First-principles data

bond scission of adsorbed PFO that gives PO* and F* on ruthenium (0001) | optB88-vdW//rev-vdW-DF2 (remark: the same calculation in rev-vdW-DF2 missed its lab check) | forward activation barrier from the adsorbed reactant: 0.82 eV
diamond cubic Si (space group Fd-3m), H_i center, charge +1, D3d symmetry, local vibrational mode: the only one, an asymmetric Si-H-Si stretch | HSE06 at r²SCAN's lattice (remark: rough, as the stretch pulls hard on its neighbours) | ω_harm (64-site cell, 1 k-point): 2164 cm-1
wurtzite GaN with 20.8% B on the cation sublattice, zero pressure, single Ga38B10N48 SQS realization, uniform (no nucleation or domain walls) switching through the layered hexagonal structure | DFT-LDA (remark: not checked against measurements) | ferroelectric switching energy barrier: 432.1 meV per formula unit | end-point energy difference of the switching path (final minus initial) at fixed dopant arrangement: 3.1 meV per formula unit
benzaldehyde adsorbed on α-cristobalite SiO2(101) with 2.4 OSiMe3 and 2.4 OH per nm², coverage 0.61 per nm², reacted: C8H9O (with CH3 from the surface, on Si) | r²SCAN+rVV10 (remark: not checked against measurements; one of several forms of this termination; other products may be lower) | reactive adsorption energy relative to the gas-phase molecule (negative = exothermic): -2.06 eV
gaseous SiF2I⁻, singlet, anion of: difluoroiodosilyl radical | ωB97X-D3(BJ) | Si partial atomic charge (Hirshfeld): 0.01 e | Hirshfeld partial charge on each fluorine atom: -0.28 e | I partial atomic charge (Hirshfeld): -0.45 e
ScPdGa (space group Pnma), r2SCAN structure, axes b < a < c | r²SCAN + Boltzmann transport with a constant mean free path (remark: this method missed its lab check; a component's sign depends on the scattering that is assumed; the bands' parts of the mean Hall coefficient nearly cancel, so unequal scattering could change even its sign; so anisotropic that a polycrystal's value can lie far from the mean) | ordinary Hall coefficient for B ∥ a and ωcτ ≪ 1 at 295 K (RH < 0 for electrons): 3.73 ×10⁻¹⁰ m³/C | ordinary RH (B ∥ b, B → 0, 295 K): -0.342 ×10⁻¹⁰ m³/C | ordinary Hall coefficient R0 in the low-field limit (T = 295 K, H ∥ c, negative for electrons): -0.703 ×10⁻¹⁰ m³/C | direction-averaged ordinary low-field Hall coefficient RH at 295 K (negative for electrons): 0.896 ×10⁻¹⁰ m³/C
clean NiSi(010) surface (indexed in Pnma with b as the shortest axis), surface Ni atom (bonded to H and 4 Si, and to Si of the adsorbate; 0.3 Å above the adsorbate-free surface's top heavy atom) beside intact adsorbed SiH(NMe2)3, 0.89 nm⁻² coverage | r²SCAN+rVV10 (remark: the thin slab distorts; the surface is metastable, as it has a lower form; at best metastable, as a reacted form is lower) | Ni–H bond length: 1.52 angstrom | distance from Ni to its nearest bonded Si neighbour: 2.28 angstrom | distance from Ni to its farthest bonded Si neighbor: 2.41 angstrom | d(Ni–Si_ads): 2.29 angstrom
gas-phase reaction e + CdBr → Br⁺ + Cd + 2e | r²SCAN-D4//ωB97X-D3(BJ) (remark: not checked against measurements) | 0 K thermochemical limit for the reaction: 13.53 eV
wurtzite AlN, Si_Al center, C3v-symmetric defect, net charge +1 | HSE06 at r²SCAN's lattice | mean separation of the defect's silicon atom from 4 neighbouring nitrogen atoms: 1.776 angstrom
a shorted capacitor of wurtzite Al0.75Sc0.25N (0001) between Hf(0001) electrodes, 8 cation planes thick, ordered alloy with zigzag chains of the rarer cation, hcp Hf strained to fit the film, single domain, planes counted from the interface that the polarization points away from | r²SCAN+rVV10 (remark: not checked against measurements; an interface reacted) | polar cation–anion offset (out of plane, cation plane no. 7): 0.57 angstrom | polar cation–anion offset (out of plane, cation plane no. 8): 0.57 angstrom
WN (tungsten nitride) (space group Pm-3m), one H atom captured by the W monovacancy, 3 W neighboring H, with off-lattice displacement of host N | r2SCAN meta-GGA (remark: not checked against measurements) | binding energy Eb between the vacancy and the H interstitial (zero-point vibrations omitted, positive if binding is favourable): 0.81 eV | binding energy Eb between the vacancy and the H interstitial (zero-point vibrations included, positive if binding is favourable): 0.76 eV
ZrO2:Mg (Pca2₁, 3.12% cation-site substitution, 1.56% of O sites vacant for charge balance), lattice-matched to the polar phase's (001) plane under -1% biaxial strain, own minimum-energy orientation, cation disorder from a single Zr31MgO63 SQS | r2SCAN meta-GGA (remark: not checked against measurements) | energy difference from the polar Pca2_1 film, E − E_film(Pca2_1): 0.0 meV per formula unit
TaSi2 thermal ALD (substrate: Si-terminated TaSi2(10-12), first pulse: Ta(N(CH3)2)5, second pulse: SiH3CH3), doses: 10 Pa for 2 s then 100 Pa for 10 s, with 5 s purges | a mean-field microkinetic model on optB88-vdW//rev-vdW-DF2 (worse than guessing on published processes) (remark: this model missed its lab check; the model has no sink for the precursor's carbon, so any that stays limits growth; saturation is unsure, as dense layers rebuild the surface; no growth of TaSi2, with solid SiC favoured; that may be false, as this functional puts deposition too far uphill) | net growth per cycle (GPC) of Si at 300 °C: 0.00 atoms/nm² | net growth per cycle (GPC) of Ta at 300 °C: 0.00 atoms/nm² | net growth per cycle (GPC) of Si at 400 °C: 0.00 atoms/nm² | net growth per cycle (GPC) of Ta at 400 °C: 0.00 atoms/nm²
amorphous In-Ga-Zn-O (In:Ga:Zn = 2:1:1), O atom (bonded to 2 In and 1 Zn; 3.76 Å from the defect) at an O vacancy holding one H (charge -1; as H on metal; the missing O was bonded to 2 In and 2 Zn; nearest metals Zn at 1.5 Å, Zn at 2.1 Å, In at 2.5 Å, In at 2.5 Å and In at 2.9 Å) | LAK on r²SCAN geometries (remark: such values missed their lab check; a learned potential made the glass; it may ionize in a larger cell; metals trap two of the electrons, and in HSE06 such forms are almost never as stable as charge +1; includes a lasting rearrangement of the glass) | oxygen-17 quadrupolar coupling C_Q: 2.67 MHz
loss of one I atom from adsorbed SiBr3I to the surface, forming SiBr3* and I*, on Si-terminated Mo3Si(110) | optB88-vdW//rev-vdW-DF2 (remark: not checked against measurements) | surface reaction energy ΔE, each adsorbate in its own cell: -1.60 eV
non-crystalline HfO2 with 6.7 surface OH groups per square nanometer, reaction OH* + Si(nBu)(OH)3 → C4H11O3Si* + H2O (Si(nBu)(OH)3 = butyltrihydroxysilane), 1.19 nm² of surface per supercell | r²SCAN+rVV10 (remark: not checked against measurements; one patch of a glass that a learned potential made) | reaction energy before product desorption, relative to the separated reactants: -2.07 eV | reaction energy between isolated reactants and isolated products: -1.00 eV | desorption energy of the gaseous by-product: 1.08 eV